With r2SCAN, we obtain for a Zn atom (bonded to 4 O; 3.69 Å from the defect) at interstitial H (charge -1; as H on metal; nearest metals Ga at 1.6 Å, Ga at 2.7 Å, Ga at 2.9 Å, Zn at 3.2 Å and Zn at 3.4 Å) in amorphous In-Ga-Zn-O (In:Ga:Zn = 1:2:1) (remark: such values missed their lab check; a learned potential made the glass; usually not the lowest form at this charge) a ⁶⁷Zn quadrupole coupling C_Q (eQV_zz/h) of 11.9 MHz and a η (EFG) of 0.78.
With LAK ΔSCF on r2SCAN geometries, we obtain for an O atom (neighbours In at 2.10 Å (which has 5 O), In at 2.14 Å (5 O), In at 2.18 Å (5 O); 2.86 Å from the defect) at an O vacancy (charge +2; the missing O was bonded to 4 In; nearest metals In at 2.2 Å, In at 2.4 Å, In at 2.7 Å, In at 2.7 Å and In at 3.3 Å) in amorphous ternary oxide containing indium and gallium in a mole ratio of 3 to 1 (remark: not checked against measurements; a learned potential made the glass; includes a lasting rearrangement of the glass; without the cell's charged background, about 0.2 eV higher per unit of positive charge) an O 1s XPS binding energy shift vs. the mean over O atoms in the defect-free film of -0.54 eV.
With B3LYP-D4/C-PCM, we obtain for the second transition state in the aqueous oxidation of the Si-H bond of Si(SiH3)(OH)2-H (a cluster model of silicon) by ClO⁻ (3 further explicit waters, etchant at 1 mol/L, multistep oxidation; at this point: H-O forms, Si-H breaks and O-Cl breaks) a d(Si–H) for the bond to the leaving group of 1.577 Å and an imag. freq. (abs. value) of 382 cm⁻¹.
With r2SCAN molecular dynamics, we obtain for the recoil ejection of AlBr from the surface of clean Al(110) surface after addition of 6.7 Br/nm² (outward kick normal to the surface on all of AlBr including shared ligands, 7 Al-Al, 1 Al-Br, 1 Br-Al bonds to the surface, Al 2.24 Å below the highest atom, A = 0.90 nm², T = 0 K) (remark: this method missed its lab check on differences between elements' cohesive energies; it probably has to squeeze past another atom; the threshold for a recoil of one of its atoms alone could be quite different) a threshold recoil energy of 3.49 eV and a threshold recoil energy divided by the unrelaxed removal energy of 1.21.
With PBEsol, we obtain for the band of the antisymmetric Ru-C stretch of CH bonded to two C and Ru (4 modes per cell) at the reacting site after the step RuCp2 → C10H9Ru* + H* (RuCp2 dissociates at a C-H bond of a ring) on (2×2)-O/Ir(111), 0.25 ML in fcc hollow sites (1.0 nm² surface cell) (remark: such values missed their lab check in r2SCAN+rVV10; the product may have lower forms) an intensity-weighted mean harmonic frequency of 400 cm⁻¹.
Calculations on Ga-site Li neighboring interstitial F in wurtzite GaN (space group P6_3mc, No. 186) (net charge -2, electron spin 1/2, roughly Cs local symmetry) with DD-PBE0 on HSE06 geometries yield a net unpaired spin on all fluorine atoms combined of 0.09 electrons, a net unpaired spin on all gallium atoms combined of -0.01 electrons, a net unpaired spin on all lithium atoms combined of 0.00 electrons and a net unpaired spin on all nitrogen atoms combined of 0.92 electrons.
Calculations on Ni/Mo(110) (single adatom, 1.5% biaxial tensile strain) with transition-state theory on RPBE with r2SCAN+rVV10's prefactor (remark: not checked against measurements) yield a site-to-site jump frequency per path along the easiest direction at 25 °C of 540000 s⁻¹, a site-to-site jump frequency per path along the easiest direction at 100 °C of 1e+07 s⁻¹, a site-to-site jump frequency per path along the easiest direction at 250 °C of 3e+08 s⁻¹ and a site-to-site jump frequency per path along the easiest direction at 400 °C of 1.9e+09 s⁻¹.
With PBEsol on rescaled r2SCAN geometries, we obtain for an unsupported (010) film with a thickness of 0.46 nm, made of RhSi (space group Pnma, No. 62) (at 300 K, for charge transport in the [100] direction in a slab of 3 atomic planes) (remark: not checked against measurements; functionals differ widely on its moments) a ballistic conductance per unit width at E − EF = -0.2 eV of 2.24 G₀/nm, a ballistic conductance per unit width at E − EF = -0.1 eV of 2.77 G₀/nm, a ballistic conductance per unit width at E − EF = +0.1 eV of 2.96 G₀/nm and a ballistic conductance per unit width at E − EF = +0.2 eV of 3.18 G₀/nm.
With TASK on r2SCAN geometries, we obtain for AlP (F-43m) with S on 3.12% of the P sites (7.6×10²⁰ cm⁻³) (periodic array of neutral dopants, at the undoped r2SCAN lattice, no spin-orbit coupling) (remark: not checked against measurements) a Fermi energy above the conduction band edge for jellium doping of the pure host to the same electron density of 0.376 eV.
With PBEsol on HSE06 geometries, we obtain for Si-site Cd in quartz (SiO2) (space group P3_221, No. 154) (charge +2, spin 2, about C2 symmetry, nucleus: Si with 4 O at 1.60 to 1.63 Å, 3.59 Å from the atom with the most spin, mean of 2 alike) (remark: a lower, rearranged state exists; the ground state is unsure) a spin density integrated over the atom's Voronoi cell of -0.001 electrons.
With HISS, we obtain for interstitial O near the interface of amorphous Al2O3 on amorphous InGaZnO4 (0.5 Å into the amorphous InGaZnO4 from interface 2, bonded to 1 O + 1 Zn at charge +2, bonded to 1 Al + 2 In + 1 Zn at charge -2) (remark: one site in one model; not converged with the cell's size; the same calculation in HSE06 missed its lab check) a thermodynamic transition level ε(+2/+1) relative to the valence band maximum of amorphous InGaZnO4 of 1.18 eV.
Calculations on Hf-site Ti neighboring an O vacancy in HfO2 (space group Pca2_1, No. 29) (charge -2, spin 1, on the O site with 4 Hf at a mean 2.18 Å, about C1 symmetry, nucleus: Ti with 6 O at 2.19 to 2.36 Å, part of the defect and with the most spin) with PBEsol on HSE06 geometries (remark: the electron may be partly the host's own) yield a spin density integrated over the atom's Voronoi cell of 1.415 electrons.
With PBEsol ΔSCF on r2SCAN+rVV10 geometries, we obtain for a surface Cu atom (bonded to 9 Cu, and to O of the adsorbate; 0.1 Å above the adsorbate-free surface's top heavy atom) beside intact adsorbed POCl3 on bare (111)-oriented copper surface (adsorption density 1.14 nm⁻²) (remark: its lab check passed, but had no case like this; at best metastable, as a reacted form is lower) a Cu 2p3/2 core-level binding energy relative to EF (calibrated against one experimental peak) of 932.46 eV and a Cu 2p3/2 CLS relative to the substrate component of -0.35 eV.
Calculations on an In atom (bonded to 5 O; 3.21 Å from the defect) at an O vacancy holding one H (charge -1; as H on metal; the missing O was bonded to 2 In and 1 Ga; nearest metals Ga at 1.9 Å, In at 2.1 Å, In at 2.3 Å, In at 3.2 Å and Ga at 3.3 Å) in amorphous ternary oxide containing indium and gallium in a mole ratio of 2 to 1 with HSE06 on r2SCAN geometries (remark: such values missed their lab check, which had only other elements; a learned potential made the glass; metals trap two of the electrons, and in HSE06 such forms are almost never as stable as charge +1) yield a C_Q(¹¹⁵In) of -172 MHz.
Calculations on a Si atom (bonded to H and 2 N, and to 2 Ru of the surface) of intact adsorbed SiH2(NEt2)2 on O(2×2)/Ru(0001) surface with hcp-site O at 1/4 ML coverage (adsorption density 0.57 nm⁻²) with RPBE ΔSCF on r2SCAN+rVV10 geometries (remark: its lab check passed, but had no case like this; partly dissociated, with a bond stretched by over 18%; at best metastable, as a reacted form is lower; a bond of the surface opens) yield a Si 2p3/2 core-level binding energy relative to EF (calibrated against one experimental peak) of 100.60 eV.
Calculations on Si-site B neighboring a Si-on-Hf antisite defect in hafnon (HfSiO4) (charge 0, spin 1/2, about C1 symmetry, nucleus: B with 3 O at 1.38 to 1.39 Å, part of the defect, 3.07 Å from the atom with the most spin) with PBEsol on HSE06 geometries (remark: a lower, rearranged state exists) yield an isotropic ¹¹B hyperfine coupling constant of -0.09 MHz, a dipolar hyperfine coupling T of ¹¹B (A∥ = a_iso + 2T) of 0.62 MHz, a nuclear quadrupole coupling constant of ¹¹B of 3.12 MHz and a spin density integrated over the atom's Voronoi cell of 0.001 electrons.